Calculated properties

HISS gives Al2InAs3 (Cmc21) a hole mass (harmonic mean over directions) of 0.276 m_e and an energy of mixing from InAs and AlAs in the P63mc structure of -0.421 meV/atom.
hybrid DFT (HSE06) predicts that a Sn_Sb^× center in a sheet of SnBiSbTe4 (28-atom cell) (remark: doubtful) has an electron affinity of 5.10 eV.
MACE-MPA-0 (machine-learned potential) gives Ba2PtPdGa6 (R-3m, #166) a bulk modulus of 63 GPa.
r2SCAN+rVV10 predicts that KBaCoH6 (F-43m, #216) has a computed widest gap near the Fermi level of 2.294 eV and a computed gap between filled and empty levels of 2.294 eV.
HISS predicts that a (11-20) slab of Zr2S (P-3m1, #164) (3.5 Å film) has a computed band gap of 0.00 eV.
hybrid DFT (HSE06) predicts that a (100) slab of Y2SiS (I4_1/amd, #141) (11.2 Å film) has a computed band gap of 0.00 eV.
PET-OMat-S (machine-learned potential) gives a Hf_W center (next to 8 W) in NbW3Mo2 (P4/mmm, #123) (1 in 12) a substitution energy of -0.01 eV.
DFT-PBEsol predicts that TiIrPt (P6_3/mmc, #194) has a bulk modulus of 266 GPa.
DFT (r2SCAN) predicts that Fe3Pt5Ni2 (P2/m, #10) has a net magnetic moment of 1.34 μB/atom.
DFT (r2SCAN) predicts that Ir4CoAl5 (P4/mmm, #123) has a density of states within about 0.2 eV of the Fermi level of 0.167 states/eV per atom, a spin polarisation near the Fermi level of 39.36 %, a shear modulus (Hill average) of 133.4 GPa, a Young's modulus (Hill average) of 336.5 GPa, an elastic constant C11 of 415.0 GPa and an elastic constant C12 of 142.8 GPa.
vdW-DF-cx gives a (100) film of HfZrTa2Si2 (about 8 Å thick, with Mo for the outermost Ta) a density of states within about 0.2 eV of the Fermi level of 1.082 states/eV per atom and a largest spin moment on one atom of 0.003 μB.
DFT (LDA) predicts that a (0001) slab of TiZn6 (R-3m, #166) (6.9 Å film) (remark: doubtful: it includes the strain energy of another functional's geometry) has a surface energy of 1.65 J/m2.
hybrid DFT (HSE06) gives AuSnBi (R3) a computed band gap of 0.00 eV.
rVV10 predicts that InAlSe3 (R3m, #160) (remark: without LO-TO splitting) has a highest zone-center phonon frequency of 397 cm-1.
PET-OMAD-S (machine-learned potential) gives an Al_Ga center in Ba2GaBi5 (I4mm, #107) (1 in 4) a substitution energy of 0.40 eV.
DFT-PBEsol gives Pd2Ni2AsP (P4mm, #99) a lattice constant a of 3.611 Å, a lattice constant c of 6.053 Å, a density of 9.177 g/cm³, a mean distance to the nearest neighbour of 2.305 Å and a mean distance from Pd to its nearest neighbour of 2.360 Å.